Simulation summary

C4H8Cl2CuN2O4 in C2/c was studied in r2SCAN+rVV10, where its electrons per atom (filled shells, C 2p) equals 2.5, its band centre from the valence band top (filled shells, C 2p) equals -5.72 eV, its electrons per atom (filled shells, O 2p) equals 4.8, its band centre from the valence band top (filled shells, O 2p) equals -4.42 eV, its electrons per atom (filled shells, Cl 3p) equals 5.6 and its band centre from the valence band top (filled shells, Cl 3p) equals -1.55 eV.

Within r2SCAN+rVV10, C16H16ClNO2S2 in Pc is found to have an electrons per atom (filled shells, C 2p) of 2.7, a band centre from the valence band top (filled shells, C 2p) of -5.41 eV, an electrons per atom (filled shells, H 1s) of 0.7, a band centre from the valence band top (filled shells, H 1s) of -5.65 eV, an electrons per atom (filled shells, O 2p) of 4.2 and a band centre from the valence band top (filled shells, O 2p) of -4.64 eV.

Ba2YCu3O6F in Pmmm, #47 was studied in r2SCAN+U, where its electrons per atom (filled shells, O 2p) equals 5.2, its band centre from the valence band top (filled shells, O 2p) equals -2.27 eV, its electrons per atom (filled shells, F 2p) equals 5.7 and its band centre from the valence band top (filled shells, F 2p) equals -5.61 eV.

Within r²SCAN, MgRhPdCu in F-43m, #216 is found to have an electrons per atom (filled shells, Rh 4d) of 8.8, a band centre from the Fermi level (filled shells, Rh 4d) of -1.74 eV, an electrons per atom (filled shells, Pd 4d) of 9.5, a band centre from the Fermi level (filled shells, Pd 4d) of -2.83 eV, an electrons per atom (filled shells, Cu 3d) of 9.7 and a band centre from the Fermi level (filled shells, Cu 3d) of -2.19 eV.

CsErGeSe3 in P2_1/m, #11 was studied in r2SCAN+rVV10, where its electrons per atom (filled shells, Se 4p) equals 4.7 and its band centre from the valence band top (filled shells, Se 4p) equals -2.22 eV.

YPd4GaAl2 in R-3m, #166 was studied in r²SCAN, where its electrons per atom (filled shells, Y 4d) equals 1.8, its band centre from the Fermi level (filled shells, Y 4d) equals -2.15 eV, its electrons per atom (filled shells, Pd 4d) equals 9.3, its band centre from the Fermi level (filled shells, Pd 4d) equals -3.79 eV, its electrons per atom (filled shells, Ga 4s) equals 1.1 and its band centre from the Fermi level (filled shells, Ga 4s) equals -7.67 eV.

Within r2SCAN+rVV10, La7BiS5 in Cmcm is found to have an electrons per atom (filled shells, La 5d) of 2.1, a band centre from the Fermi level (filled shells, La 5d) of -2.74 eV, an electrons per atom (filled shells, La 4f) of 0.2, a band centre from the Fermi level (filled shells, La 4f) of -2.27 eV, an electrons per atom (filled shells, Bi 6s) of 1.6 and a band centre from the Fermi level (filled shells, Bi 6s) of -10.92 eV.

Ti3Nb3Au in P-1 was studied in r²SCAN, where its electrons per atom (filled shells, Ti 3d) equals 2.8, its band centre from the Fermi level (filled shells, Ti 3d) equals -1.29 eV, its electrons per atom (filled shells, Nb 4d) equals 4.4, its band centre from the Fermi level (filled shells, Nb 4d) equals -1.68 eV, its electrons per atom (filled shells, Au 5d) equals 9.4 and its band centre from the Fermi level (filled shells, Au 5d) equals -5.47 eV.